rigid-ion Morse (force field) run on CoMgZn3O5 (Imm2, No. 44) finished: GH = 107.1 GPa, Young's modulus (Voigt–Reuss–Hill average) = 268.1 GPa, highest phonon frequency at q = 0 for the cell used in the calculation = 663.8 cm^-1, formation energy referenced to the Immm phases of CoZn4O5 and CoMg4O5 = 0.473 meV per atom
Stillinger-Weber (force field) run on CdHg2Zn3Se3Te3 (P31m, No. 157) finished: GH = 20.74 GPa, Young's modulus (Voigt–Reuss–Hill average) = 55.35 GPa, highest phonon frequency at q = 0 for the cell used in the calculation = 304.5 cm^-1, formation energy referenced to the P3m1 phases of HgZnSeTe and CdZnSeTe = 0.162 meV per atom, isotropic Poisson ratio (VRH) = 0.334, speed of sound (longitudinal, polycrystalline) = 3.544 km s⁻¹